First-principles data

one-shot HSE06 on r²SCAN+rVV10 orbitals and geometries predicts that a Pca2_1 Hf₀.₅Zr₀.₅O₂ (110) slab in vacuum (8 cation layers) (polar axis c, Hf and Zr in alternate planes, with 1 H2O taken up on each face per 37 Å² cell) (remark: not checked against measurements; sensitive to the arrangement of H; the k-mesh can miss a band edge) has an IP (average of both sides) of 7.04 eV, a depth of the conduction band minimum below the vacuum level, averaged over both faces of 1.33 eV and a calculated band gap (counting any surface states) of 5.72 eV.

r²SCAN+rVV10 gives an unsupported (111) nanosheet comprising 5 cationic layers of m-ZrO₂ (P21/c) (with 3 NH3 taken up on each face per 49 Å² cell) (remark: not checked against measurements; sensitive to the arrangement of H; the k-mesh can miss a band edge) an IP (average of both sides) of 4.54 eV, a depth of the conduction band minimum below the vacuum level, averaged over both faces of 0.65 eV and a calculated band gap (counting any surface states) of 3.89 eV.

one-shot HSE06 on r²SCAN+rVV10 orbitals and geometries gives a free-standing (-111) film of 5 cation layers cut from monoclinic (P21/c) HfO2 (with 3 HCl taken up on each face per 44 Å² cell) (remark: this method missed its lab check; sensitive to the arrangement of H; the k-mesh can miss a band edge) an IE from the bulk valence band edge (two-face mean) of 9.44 eV.